First-principles data

DFT-HSE06 run on o-HfO₂ [Pca2₁, No. 29], Hᵢ, net spin 0 μB at charge +1 and 1 μB at charge 0 (remark: one charge is never the lowest (negative U); such values missed their lab check) finished: E(q = +1, R_eq of q = 0) − E(q = +1, R_eq of q = +1) = 1.60 eV, HR factor, q = +1, starting at the q = 0 geometry = 37, effective vibrational quantum ħΩ at charge +1 along the generalized coordinate Q between charge states +1 and 0 = 39 meV, effective vibrational quantum ħΩ at charge 0 along the generalized coordinate Q between charge states +1 and 0 = 38 meV, FWHM at 0 K of the luminescence from hole capture by a centre of charge 0 = 0.69 eV